First-principles data

harmonic transition-state theory on r2SCAN+rVV10//rev-vdW-DF2 run on NHN* → NH* + N* on Rh(111) (remark: the same calculation in rev-vdW-DF2 missed its lab check on barriers; the slab's lower magnetic state isn't used) finished: log10 of the rate constant of the forward reaction in s⁻¹ at 200 °C = 2.9, log10 of the rate constant of the forward reaction in s⁻¹ at 300 °C = 4.6, log10 of the rate constant of the forward reaction in s⁻¹ at 400 °C = 5.9, log10(k_rev/s⁻¹) at 300 °C, per site at unit coverages = -9.7
harmonic transition-state theory on rev-vdW-DF2 run on surface reaction HCOOH(ads) + O(ads) → HCOO(ads) + OH(ads) on Mo(110) (remark: this method missed its lab check on barriers) finished: log10(kf/s⁻¹) at 200 °C, per site at unit coverages = 11.0, log10(kf/s⁻¹) at 300 °C, per site at unit coverages = 11.3, log10(kf/s⁻¹) at 400 °C, per site at unit coverages = 11.5, log10(k_rev/s⁻¹) at 300 °C, per site at unit coverages = 11.0
harmonic transition-state theory on r2SCAN+rVV10//rev-vdW-DF2 run on the reaction Me-amd* + CH3OH* → HMe-amd* + CH3O* on Ru(0001), HMe-amd: N,N'-dimethylacetamidine, Me-amd: N,N'-dimethylacetamidinate (remark: the same calculation in rev-vdW-DF2 missed its lab check on barriers) finished: log10(kf/s⁻¹) at 200 °C, per site at unit coverages = 11.1, log10(kf/s⁻¹) at 300 °C, per site at unit coverages = 11.0, log10(kf/s⁻¹) at 400 °C, per site at unit coverages = 11.0, log10(k_rev/s⁻¹) at 300 °C, per site at unit coverages = 10.0
harmonic transition-state theory on optB88-vdW//rev-vdW-DF2 run on surface reaction CHCHCHCCCHO(ads) + O(ads) → CCHCHCCCHO(ads) + OH(ads) on Ir(211) (remark: the same calculation in rev-vdW-DF2 missed its lab check on barriers) finished: log10(kf/s⁻¹) at 200 °C, per site at unit coverages = -5.8, log10(kf/s⁻¹) at 300 °C, per site at unit coverages = -2.5, log10(kf/s⁻¹) at 400 °C, per site at unit coverages = -0.2, log10(k_rev/s⁻¹) at 300 °C, per site at unit coverages = -2.1
harmonic transition-state theory on r2SCAN+rVV10//rev-vdW-DF2 run on dissociation of adsorbed CNH2 into adsorbed CNH and H on Mo/N-terminated β-Mo2N(001) (remark: the same calculation in rev-vdW-DF2 missed its lab check on barriers) finished: log10 of the rate constant of the forward reaction in s⁻¹ at 200 °C = 0.7, log10 of the rate constant of the forward reaction in s⁻¹ at 300 °C = 3.0, log10 of the rate constant of the forward reaction in s⁻¹ at 400 °C = 4.5
harmonic transition-state theory on r2SCAN+rVV10//rev-vdW-DF2 run on AlHF2* → AlHF* + F* on W(110) (remark: the same calculation in rev-vdW-DF2 missed its lab check on barriers) finished: log10 of the rate constant of the forward reaction in s⁻¹ at 200 °C = 7.0, log10 of the rate constant of the forward reaction in s⁻¹ at 300 °C = 8.1, log10 of the rate constant of the forward reaction in s⁻¹ at 400 °C = 8.8, log10(k_rev/s⁻¹) at 300 °C, per site at unit coverages = 10.3, reactive sticking coefficient at 300 °C (log10) = 0.0
harmonic transition-state theory on RPBE//rev-vdW-DF2 run on HI* + O* → OH* + I* on the Si-terminated IrSi(011) surface (b < a < c) finished: log10(kf/s⁻¹) at 200 °C, per site at unit coverages = 11.4, log10(kf/s⁻¹) at 300 °C, per site at unit coverages = 11.7, log10(kf/s⁻¹) at 400 °C, per site at unit coverages = 11.8, log10(k_rev/s⁻¹) at 300 °C, per site at unit coverages = -10.4
harmonic transition-state theory on r2SCAN+rVV10//rev-vdW-DF2 run on the reaction CHC* → CH* + C* on Al/Rh-terminated RhAl(110) (remark: the same calculation in rev-vdW-DF2 missed its lab check on barriers) finished: log10 of the rate constant of the forward reaction in s⁻¹ at 200 °C = -10.9, log10 of the rate constant of the forward reaction in s⁻¹ at 300 °C = -6.8, log10 of the rate constant of the forward reaction in s⁻¹ at 400 °C = -3.9, log10(k_rev/s⁻¹) at 300 °C, per site at unit coverages = 6.7
harmonic transition-state theory on r2SCAN+rVV10//rev-vdW-DF2 run on CH3CHCHC(ads) → CH2CHCHC(ads) + H(ads) on IrAl(110) with mixed Al/Ir termination (remark: the same calculation in rev-vdW-DF2 missed its lab check on barriers) finished: log10 of the rate constant of the forward reaction in s⁻¹ at 200 °C = 7.2, log10 of the rate constant of the forward reaction in s⁻¹ at 300 °C = 8.3, log10 of the rate constant of the forward reaction in s⁻¹ at 400 °C = 9.0, log10(k_rev/s⁻¹) at 300 °C, per site at unit coverages = 3.0
harmonic transition-state theory on optB88-vdW//rev-vdW-DF2 run on breakdown of COH already adsorbed on Co/Si-terminated CoSi(100) into OH* and adsorbed C (remark: the same calculation in rev-vdW-DF2 missed its lab check on barriers) finished: log10 of the rate constant of the forward reaction in s⁻¹ at 200 °C = 3.2, log10 of the rate constant of the forward reaction in s⁻¹ at 300 °C = 4.8, log10 of the rate constant of the forward reaction in s⁻¹ at 400 °C = 6.0
harmonic transition-state theory on rev-vdW-DF2 run on the reaction iPr-amd* → CH3CH(CH3)NC(CH3)NC(CH3)CH3* + H* on Cu(111), iPr-amd: N,N'-diisopropylacetamidinate (remark: this method missed its lab check on barriers) finished: log10 of the rate constant of the forward reaction in s⁻¹ at 200 °C = 3.4, log10 of the rate constant of the forward reaction in s⁻¹ at 300 °C = 5.1, log10 of the rate constant of the forward reaction in s⁻¹ at 400 °C = 6.3, log10(k_rev/s⁻¹) at 300 °C, per site at unit coverages = 9.8
harmonic transition-state theory on r2SCAN+rVV10//rev-vdW-DF2 run on the reaction Ru(dmbd)(CO)3* → Ru(CH3C(CH2)C(CH2)CH2)(CO)3* + H* on Ru/Si-terminated CsCl-type RuSi(110), dmbd: 2,3-dimethylbutadiene (remark: the same calculation in rev-vdW-DF2 missed its lab check on barriers) finished: log10 of the rate constant of the forward reaction in s⁻¹ at 200 °C = 1.7, log10 of the rate constant of the forward reaction in s⁻¹ at 300 °C = 3.6, log10 of the rate constant of the forward reaction in s⁻¹ at 400 °C = 4.9, log10(k_rev/s⁻¹) at 300 °C, per site at unit coverages = -5.2, reactive sticking coefficient at 300 °C (log10) = -5.5
harmonic transition-state theory on optB88-vdW//rev-vdW-DF2 run on the reaction SiClI* → SiCl* + I* on Si-terminated C54-TiSi2(111) (remark: the same calculation in rev-vdW-DF2 missed its lab check on barriers) finished: log10 of the rate constant of the forward reaction in s⁻¹ at 200 °C = 8.1, log10 of the rate constant of the forward reaction in s⁻¹ at 300 °C = 8.9, log10 of the rate constant of the forward reaction in s⁻¹ at 400 °C = 9.5, log10(k_rev/s⁻¹) at 300 °C, per site at unit coverages = 8.7
harmonic transition-state theory on r2SCAN+rVV10//rev-vdW-DF2 run on CCC* → C2* + C* on Si-terminated TaSi2(10-12) (remark: the same calculation in rev-vdW-DF2 missed its lab check on barriers; the surface itself rearranges) finished: log10 of the rate constant of the forward reaction in s⁻¹ at 200 °C = -7.8, log10 of the rate constant of the forward reaction in s⁻¹ at 300 °C = -4.1, log10 of the rate constant of the forward reaction in s⁻¹ at 400 °C = -1.6, log10(k_rev/s⁻¹) at 300 °C, per site at unit coverages = 4.6
harmonic transition-state theory on RPBE//rev-vdW-DF2 run on the reaction cyclo[CH(CH2CH3)CH2CH2CH2CH2]* → cyclo[C(CH2CH3)CH2CH2CH2CH2]* + H* on Al/Co-terminated CoAl(110) (remark: the reactant is unbound in this method, so this means little) finished: log10 of the rate constant of the forward reaction in s⁻¹ at 200 °C = -0.1, log10 of the rate constant of the forward reaction in s⁻¹ at 300 °C = 2.1, log10 of the rate constant of the forward reaction in s⁻¹ at 400 °C = 3.7
harmonic transition-state theory on RPBE//rev-vdW-DF2 run on surface step MoO(OH)* + H* ⟶ MoO* + H2O* on Mo3Si(110) terminated by Si (remark: the saddle is only one stage's, and another may be higher; DFT didn't follow the whole path) finished: log10(kf/s⁻¹) at 200 °C, per site at unit coverages = 3.7, log10(kf/s⁻¹) at 300 °C, per site at unit coverages = 5.4, log10(kf/s⁻¹) at 400 °C, per site at unit coverages = 6.7, log10(k_rev/s⁻¹) at 300 °C, per site at unit coverages = 10.4
harmonic transition-state theory on r2SCAN+rVV10//rev-vdW-DF2 run on CCC* + C* formation from the star isomer of C4* on the Si-terminated (111) surface of NiSi2, star-C4: three bare carbon atoms around a fourth (remark: the same calculation in rev-vdW-DF2 missed its lab check on barriers; the surface itself rearranges; the barrier may be far too high, as the path may not begin at the reactant's lowest pose) finished: log10 of the rate constant of the forward reaction in s⁻¹ at 200 °C = 7.4, log10 of the rate constant of the forward reaction in s⁻¹ at 300 °C = 8.6, log10 of the rate constant of the forward reaction in s⁻¹ at 400 °C = 9.4, log10(k_rev/s⁻¹) at 300 °C, per site at unit coverages = 2.7
harmonic transition-state theory on rev-vdW-DF2 run on the reaction CH3N* → CH2N* + H* on N-terminated ε-TaN(10-11) (remark: this method missed its lab check on barriers) finished: log10 of the rate constant of the forward reaction in s⁻¹ at 200 °C = 5.1, log10 of the rate constant of the forward reaction in s⁻¹ at 300 °C = 6.4, log10 of the rate constant of the forward reaction in s⁻¹ at 400 °C = 7.4, log10(k_rev/s⁻¹) at 300 °C, per site at unit coverages = 2.0
harmonic transition-state theory on optB88-vdW//rev-vdW-DF2 run on reaction SiCH3* → CH3* + Si* on Si-terminated MnP-type RhSi(011) (axes b < a < c) (remark: the same calculation in rev-vdW-DF2 missed its lab check on barriers) finished: log10 of the rate constant of the forward reaction in s⁻¹ at 200 °C = 1.4, log10 of the rate constant of the forward reaction in s⁻¹ at 300 °C = 3.3, log10 of the rate constant of the forward reaction in s⁻¹ at 400 °C = 4.7, log10(k_rev/s⁻¹) at 300 °C, per site at unit coverages = 1.1
harmonic transition-state theory on rev-vdW-DF2 run on splitting of surface-bound Si3H8 into surface-bound SiH3SiH2SiH2 and one hydrogen adatom on the molybdenum/silicon-terminated (110) face of tetragonal MoSi2 (remark: this method missed its lab check on barriers; an adsorbate has partly split; it probably has a faster way to split) finished: log10 of the rate constant of the forward reaction in s⁻¹ at 200 °C = 3.9, log10 of the rate constant of the forward reaction in s⁻¹ at 300 °C = 5.6, log10 of the rate constant of the forward reaction in s⁻¹ at 400 °C = 6.8
harmonic transition-state theory on optB88-vdW//rev-vdW-DF2 run on the reaction Al(N(CH3)2)2(acac)* → Al(N(CH3)2)2* + acac* on Al-terminated θ-CuAl2(001), acac: acetylacetonate (remark: the same calculation in rev-vdW-DF2 missed its lab check on barriers; the surface itself rearranges; DFT didn't follow the whole path) finished: log10 of the rate constant of the forward reaction in s⁻¹ at 200 °C = -0.2, log10 of the rate constant of the forward reaction in s⁻¹ at 300 °C = 2.0, log10 of the rate constant of the forward reaction in s⁻¹ at 400 °C = 3.6, log10(k_rev/s⁻¹) at 300 °C, per site at unit coverages = 1.7, reactive sticking coefficient at 300 °C (log10) = 0.0
harmonic transition-state theory on rev-vdW-DF2 run on HCO* → CH* + O* on Co(0001) (remark: this method missed its lab check on barriers) finished: log10 of the rate constant of the forward reaction in s⁻¹ at 200 °C = 6.3, log10 of the rate constant of the forward reaction in s⁻¹ at 300 °C = 7.5, log10 of the rate constant of the forward reaction in s⁻¹ at 400 °C = 8.3, log10(k_rev/s⁻¹) at 300 °C, per site at unit coverages = 0.4
harmonic transition-state theory on r2SCAN+rVV10//rev-vdW-DF2 run on the reaction Ni(Me-amd)2* → Ni(Me-amd)* + Me-amd* on Ni/Si-terminated NiSi(111), Me-amd: N,N'-dimethylacetamidinate (remark: the same calculation in rev-vdW-DF2 missed its lab check on barriers) finished: log10 of the rate constant of the forward reaction in s⁻¹ at 200 °C = 10.3, log10 of the rate constant of the forward reaction in s⁻¹ at 300 °C = 10.7, log10 of the rate constant of the forward reaction in s⁻¹ at 400 °C = 11.0, log10(k_rev/s⁻¹) at 300 °C, per site at unit coverages = -1.3, reactive sticking coefficient at 300 °C (log10) = 0.0
harmonic transition-state theory on RPBE//rev-vdW-DF2 run on iodine transfer from adsorbed SiI2 to the Si-terminated TiSi(210) surface (b < c < a setting) to form adsorbed SiI (remark: a bond is so stretched that an adsorbate may be little more than its pieces) finished: log10 of the rate constant of the forward reaction in s⁻¹ at 200 °C = 12.1, log10 of the rate constant of the forward reaction in s⁻¹ at 300 °C = 12.2, log10 of the rate constant of the forward reaction in s⁻¹ at 400 °C = 12.2